Simulation summary

r2SCAN meta-GGA run on cobaltite (CoAsS) finished: strongest infrared line wavenumber = 298 cm-1, highest infrared intensity among the vibrational modes = 129 km/mol, total intensity of the IR-active modes = 871 km/mol, maximum polar-mode LO frequency ωLO = 407 cm-1
r2SCAN+U+rVV10 and r2SCAN+U run on triclinic NaMo6Cl13 (space group P-1) finished: strongest infrared line wavenumber = 328 cm-1, highest infrared intensity among the vibrational modes = 281 km/mol, total intensity of the IR-active modes = 2179 km/mol, maximum polar-mode LO frequency ωLO = 382 cm-1
r2SCAN+rVV10 and r2SCAN run on monoclinic SrAgBiSe3 (space group P21/m) finished: strongest infrared line wavenumber = 105 cm-1, highest infrared intensity among the vibrational modes = 407 km/mol, total intensity of the IR-active modes = 1748 km/mol, maximum polar-mode LO frequency ωLO = 184 cm-1
r2SCAN meta-GGA run on HP3-SiS2 finished: strongest infrared line wavenumber = 496 cm-1, highest infrared intensity among the vibrational modes = 863 km/mol, total intensity of the IR-active modes = 1544 km/mol, maximum polar-mode LO frequency ωLO = 583 cm-1
r2SCAN meta-GGA run on monoclinic AlNbO4 (space group C2/m) finished: strongest infrared line wavenumber = 509 cm-1, highest infrared intensity among the vibrational modes = 1469 km/mol, total intensity of the IR-active modes = 7252 km/mol, maximum polar-mode LO frequency ωLO = 1041 cm-1
r2SCAN meta-GGA run on Sr(BrO3)2·H2O (space group C2/c) finished: strongest infrared line wavenumber = 3639 cm-1, highest infrared intensity among the vibrational modes = 1408 km/mol, total intensity of the IR-active modes = 5942 km/mol, maximum polar-mode LO frequency ωLO = 3659 cm-1
r2SCAN+U and HSE06 run on Cr3(PO4)2 (space group P-1) finished: strongest infrared line wavenumber = 1109 cm-1, highest infrared intensity among the vibrational modes = 1937 km/mol, total intensity of the IR-active modes = 8878 km/mol, maximum polar-mode LO frequency ωLO = 1208 cm-1
r2SCAN and HSE06 run on trigonal BaPtIrO6 (space group P312) finished: strongest infrared line wavenumber = 519 cm-1, highest infrared intensity among the vibrational modes = 3590 km/mol, total intensity of the IR-active modes = 7152 km/mol, maximum polar-mode LO frequency ωLO = 664 cm-1